At the GGA-PBE level, the (010) surface of FeB4 (space group Pnnm) (7.9 Å film) (remark: doubtful) shows an electronic DOS in a window of about ±0.2 eV centered on the Fermi energy of 0.363 states/eV per atom.
At the DFT-LDA level, CaAg (space group Cmcm) shows an electronic DOS in a window of about ±0.2 eV centered on the Fermi energy of 0.579 states/eV per atom and an avg. Fermi velocity v_F of 5.413 10⁵ m/s.